Computed values

MgMnCoPt in #215 by HSE12 => density of states within about 0.4 eV of the Fermi level 0.371 states/eV per atom, spin polarisation near the Fermi level -41.49 %, largest spin moment on one atom 3.996 μB